Computed values

Formula, System, Functional, d_min(Ru_molecule–H_inhibitor) [Å], Ru height of the precursor above the pristine layer's top heavy atom [Å], net Bader charge of the adsorbed molecule [e]
pristine (100) surface of TiN, "(2,4-dimethylpentadienyl)(ethylcyclopentadienyl)ruthenium adsorbed on a full inhibitor layer of pyridine (bound by pyridine → C5H4N* + ½ H2; 4.5 per nm²), 1.78 nm² cell", r2SCAN+rVV10, 2.92, 3.1, 0.01